Computed values

With r2SCAN+rVV10, we obtain for TaCl5 adsorbed on the clean Ni(111) surface (undissociated, 1.20 molecules/nm²) a shortest bond length between an Ta atom of the adsorbate and an Ni atom of the surface of 2.35 Å, a shortest bond length between an Cl atom of the adsorbate and an Ni atom of the surface of 2.31 Å and a maximum change in Ta–Cl bond length upon adsorption of 0.269 Å.